Simulation summary

Within r2SCAN, a nanosheet of MoSSe is found to have a lattice parameter a of 3.251 angstrom, a lattice constant b of 5.626 angstrom, a mean distance to the closest neighbouring atom of 2.445 angstrom and a thickness t measured between outermost atomic centres of 3.344 angstrom.
Al$_{3}$In$_{2}$Sc$_{3}$N$_{8}$ (Cm) (ordering with Cm symmetry, 50% of pairs unlike) was studied in PBEsol, where its ΔH$_{f}$ equals -1.13 eV atom⁻¹.
GaIn$_{3}$Cd$_{2}$O$_{8}$ (R$\bar{3}$m) (+1.6% biaxial strain parallel to (0001)) was studied in PBEsol+D3(BJ), where its calculated E$_{gap}$ equals 0.75 eV.
Within SevenNet-0+D3(BJ) (machine-learned potential), In$_{2}$ZnS$_{2}$Se$_{2}$ (Cmm2) (remark: without LO-TO splitting) is found to have an ω$_{max}$(Γ) of 293 cm-1.
strontium zirconate (Pm$\bar{3}$m) (fixed SrRuO$_{3}$ cell) was studied in CHGNet 0.3.0 (machine-learned potential), where its longitudinal sound velocity v$_{l}$ (polycrystalline) equals 8.328 km/s, its speed of sound (shear waves, polycrystal) equals 3.714 km/s and its Debye temperature Θ$_{D}$ from the average sound velocity equals 535.6 K.
Within PBE, L12 Co$_{3}$Pd is found to have an elastic constant C$_{12}$ of 150.9 GPa, an elastic constant C$_{44}$ of 131.8 GPa, a maximum spin magnetic moment on a single atom of 1.794 μB, a ν$_{VRH}$ of 0.286, a longitudinal sound velocity v$_{l}$ (polycrystalline) of 5.707 km/s and a speed of sound (shear waves, polycrystal) of 3.126 km/s.
Within PBEsol, MnCu$_{3}$ (Pmmm) (+1.5% biaxial strain parallel to (001)) is found to have an atomic volume of 12.0 Å^3/atom.
W$_{2}$GeSi$_{3}$ (Aem2) was studied in PBE, where its ΔH$_{f}$ equals -0.19 eV atom⁻¹.
FePtPd2Ni4 (Pmm2) was studied in PBEsol, where its first-shell Pt bond distance (max.) equals 2.728 angstrom.
Within PET-OMat-S (machine-learned potential), CoPtGeSi (P4mm) (remark: without LO-TO splitting) is found to have an ω$_{max}$(Γ) of 370 cm-1.
Within r2SCAN, GeSiO$_{4}$ (P$\bar{3}$m1) is found to have an atomic volume of 18.7 Å^3/atom.
Mg2SnGeO6 (R3) was studied in PBE+D3(BJ), where its electron band mass equals 0.31 m_e.
A nanosheet of lead sulfide was studied in PET-MAD-S 1.6 (machine-learned potential), where its mean 2D Young's modulus equals 47.94 N/m.
PtIrO$_{4}$ (Cmmm) (uniaxial strain ε = +1% along [100]) was studied in PBE, where its mean density of states in a window of roughly ±0.2 eV centred on E$_{F}$ equals 0.717 states/eV per atom, its strain energy equals 1.183 meV per atom and its uniaxial stress (+ tensile, − compressive) equals 3.526 GPa.
Within HSE06@PBE, Cd3F2Br2Cl2 (Fmmm) (+1% uniaxial strain along [001]) is found to have a calculated smallest valence-to-conduction band gap at the same k-point of 3.338 eV.
A nanosheet of B$_{2}$PN was studied in HSE06, where its ionisation energy equals 5.56 eV.